First-principles data

| crystal | space group | system | lab value | method | remark | result |
|---|---|---|---|---|---|---|
| Mg2Cd2SSeTe2 | No. 25 | under biaxial strain of -0.5% in the (001) plane | - | r2SCAN | doubtful | direction-averaged hole mass m_h (harmonic mean) 0.371 m₀ |
| Na4LiBr5 | No. 139 | - | - | PBE | doubtful | direction-averaged hole mass m_h (harmonic mean) 1.363 m₀ |
| geikielite (MgTiO3) | R-3 | -3% uniaxial strain along [11-20] | - | PBEsol | doubtful | direction-averaged hole mass m_h (harmonic mean) 1.691 m₀ |
| Cd2SSe | No. 6 | -1.5% [100] uniaxial strain | - | PBE | - | direction-averaged hole mass m_h (harmonic mean) 0.277 m₀ |
| In3AlO6 | No. 8 | - | - | PBE | doubtful | direction-averaged hole mass m_h (harmonic mean) 2.027 m₀ |
| gadolinium scandate (GdScO3) | No. 62 | -1.5% [100] uniaxial strain | - | PBE | - | direction-averaged hole mass m_h (harmonic mean) 1.061 m₀; largest local spin magnetic moment μ_spin 6.775 μ_B; strain energy 2.169 meV per atom; axial stress under uniaxial loading (tensile positive) -3.458 GPa |
| B1 magnesium sulfide | - | under biaxial strain of -1% in the (001) plane | - | PBE | - | direction-averaged hole mass m_h (harmonic mean) 0.518 m₀ |
| Mg6S5Se | No. 156 | under biaxial strain of -2% in the (10-10) plane | - | LDA | - | direction-averaged hole mass m_h (harmonic mean) 0.644 m₀ |
| K2TaSbO6 | No. 123 | - | - | PBEsol | doubtful | direction-averaged hole mass m_h (harmonic mean) 1.209 m₀ |
| ferroelectric orthorhombic hafnium oxide | - | under biaxial strain of -1% in the (001) plane | - | PBEsol | - | direction-averaged hole mass m_h (harmonic mean) 2.027 m₀; ⟨σ_∥⟩ (tension positive) -5.135 GPa |
| Ba3HfTi2O9 | No. 99 | -2% [001] uniaxial strain | - | PBE | doubtful | direction-averaged hole mass m_h (harmonic mean) 1.309 m₀ |
| MgAs2O6 | No. 136 | - | - | PBE | - | direction-averaged hole mass m_h (harmonic mean) 1.571 m₀ |
| Al3BN4 | No. 215 | (001) plane strained biaxially by +3.6%, remaining dimensions unchanged | - | PBEsol | - | direction-averaged hole mass m_h (harmonic mean) 0.767 m₀; strain energy 35.87 meV per atom; ⟨σ_∥⟩ (tension positive) 16.30 GPa |
| MnSe2O6 | No. 14 | +3% [001] uniaxial strain, lateral dimensions fixed | - | LAK | - | direction-averaged hole mass m_h (harmonic mean) 3.083 m₀; largest local spin magnetic moment μ_spin 2.900 μ_B |
| YAlInN3 | No. 156 | - | - | PBE+rVV10L | - | direction-averaged hole mass m_h (harmonic mean) 0.672 m₀ |
| half-Heusler HfPtGe | - | - | - | PBE | - | direction-averaged hole mass m_h (harmonic mean) 0.297 m₀; Voigt–Reuss–Hill shear modulus 61.02 GPa; E_VRH 161.4 GPa; C11 208.5 GPa; C12 122.6 GPa |
| Sc3Ga2AlN6 | No. 8 | at a pressure of 8 GPa | - | PBE | - | direction-averaged hole mass m_h (harmonic mean) 0.583 m₀ |
| gallium phosphide (GaP) | - | - | hole mass = 0.5 m_e (mean value) | PBEsol+D3(BJ) | - | direction-averaged hole mass m_h (harmonic mean) 0.209 m₀ |
| Zn2SnGeO6 | No. 146 | - | - | PBE | doubtful | direction-averaged hole mass m_h (harmonic mean) 2.745 m₀ |
| ScIn2GaO6 | R3 | - | - | PBE | doubtful | direction-averaged hole mass m_h (harmonic mean) 1.619 m₀ |
| ScPb2NbO6 | Amm2 | - | - | PBE | - | direction-averaged hole mass m_h (harmonic mean) 0.640 m₀ |
| NbMnCoAl | No. 216 | - | - | rSCAN | doubtful | direction-averaged hole mass m_h (harmonic mean) 0.330 m₀ |
| In4Ga3P6As | No. 8 | - | - | r²SCAN+D3(BJ) | - | direction-averaged hole mass m_h (harmonic mean) 0.179 m₀ |
| PbMg3Se2Te2 | No. 8 | - | - | PW91 | - | direction-averaged hole mass m_h (harmonic mean) 0.686 m₀ |